| Compound | Space group | Functional | Result |
|---|---|---|---|
| Tl2BaI4 | Cmmm, No. 65 | r²SCAN+rVV10 shifted to the HSE06 gap | refractive index at long wavelengths 2.13; electronic permittivity 4.55; refractive index at 589 nm 2.27; birefringence at long wavelengths 0.054; birefringence at 589 nm 0.066; Abbe number 11 |
| BaReO4Cl | Pmn21, No. 31 | r²SCAN shifted to the HSE06 gap | refractive index at long wavelengths 1.91; electronic permittivity 3.64; refractive index at 589 nm 1.95; birefringence at long wavelengths 0.012; birefringence at 589 nm 0.014; Abbe number 32 |
| C16H13ClINO | P-1 | r²SCAN+rVV10 shifted to the HSE06 gap | refractive index at long wavelengths 1.86; electronic permittivity 3.46; refractive index at 589 nm 1.93; birefringence at long wavelengths 0.218; birefringence at 589 nm 0.255; Abbe number 15 |
| BiO(NO3) | Pcca | r²SCAN shifted to the HSE06 gap + spin-orbit coupling | refractive index at long wavelengths 2.16; electronic permittivity 4.67; refractive index at 589 nm 2.25; birefringence at long wavelengths 0.103; birefringence at 589 nm 0.115; Abbe number 18 |
| InGaSe3 | P61, No. 169 | r²SCAN+rVV10 shifted to the HSE06 gap | refractive index at long wavelengths 2.63; electronic permittivity 6.92; refractive index at 589 nm 2.88; birefringence at long wavelengths 0.055; birefringence at 589 nm 0.082; onset of direct absorption at 1 per μm 2.44 eV |
| C24H32Lu2O22 | P-1, No. 2 | r²SCAN+rVV10 shifted to the HSE06 gap | refractive index at long wavelengths 1.72; electronic permittivity 2.95; refractive index at 589 nm 1.76; birefringence at long wavelengths 0.279; birefringence at 589 nm 0.329; Abbe number 22 |
| Rb3SbSe3 | P213, No. 198 | r²SCAN+rVV10 shifted to the HSE06 gap | refractive index at long wavelengths 2.09; electronic permittivity 4.38; refractive index at 589 nm 2.24; Abbe number 8.8; onset of direct absorption at 1 per μm 3.17 eV; calculated onset above band gap 0.03 eV |
| CsZnPO4 | P21/c, No. 14 | r²SCAN shifted to the HSE06 gap | refractive index at long wavelengths 1.61; electronic permittivity 2.58; refractive index at 589 nm 1.62; birefringence at long wavelengths 0.004; birefringence at 589 nm 0.005; Abbe number 69 |
| LaNpO4(OH)2 | P-1, No. 2 | r²SCAN shifted to the HSE06 gap + spin-orbit coupling | refractive index at long wavelengths 1.96; electronic permittivity 3.84; refractive index at 589 nm 2.02; birefringence at long wavelengths 0.258; birefringence at 589 nm 0.283; Abbe number 20 |
| EuMg3SiN4 | I41/a, No. 88 | r²SCAN shifted to the HSE06 gap | refractive index at long wavelengths 2.20; electronic permittivity 4.84; refractive index at 589 nm 2.46; birefringence at long wavelengths 0.051; birefringence at 589 nm 0.294; onset of direct absorption at 1 per μm 2.26 eV |
| GaPaSnO6 | P-31c, No. 163 | r²SCAN shifted to the HSE06 gap | refractive index at long wavelengths 1.99; electronic permittivity 3.97; refractive index at 589 nm 2.03; birefringence at long wavelengths 0.008; birefringence at 589 nm 0.007; Abbe number 39 |
| K2BrF8 | C2/m, No. 12 | r²SCAN shifted to the HSE06 gap | refractive index at long wavelengths 1.56; electronic permittivity 2.44; refractive index at 589 nm 1.59; birefringence at long wavelengths 0.120; birefringence at 589 nm 0.142; Abbe number 24 |
| CsPr(SO4)2 | Pnna, No. 52 | r²SCAN shifted to the HSE06 gap | refractive index at long wavelengths 1.64; electronic permittivity 2.69; refractive index at 589 nm 1.65; birefringence at long wavelengths 0.034; birefringence at 589 nm 0.037; Abbe number 72 |
| PdPtBr6 | P-31m | r²SCAN+rVV10 shifted to the HSE06 gap | refractive index at long wavelengths 2.54; electronic permittivity 6.47; refractive index at 589 nm 2.47; birefringence at long wavelengths 0.248; birefringence at 589 nm 0.914; onset of direct absorption at 1 per μm 1.87 eV |
| LiBiS2 | R-3m, No. 166 | r²SCAN shifted to the HSE06 gap + spin-orbit coupling | refractive index at long wavelengths 3.24; electronic permittivity 10.5; refractive index at 589 nm 3.98; birefringence at long wavelengths 0.168; birefringence at 589 nm 0.460; onset of direct absorption at 1 per μm 1.40 eV |
| Rb4KNp3O12 | Im-3m, No. 229 | r²SCAN shifted to the HSE06 gap | refractive index at long wavelengths 1.95; electronic permittivity 3.81; refractive index at 589 nm 2.01; Abbe number 22; onset of direct absorption at 1 per μm 3.98 eV; calculated onset above band gap 1.12 eV |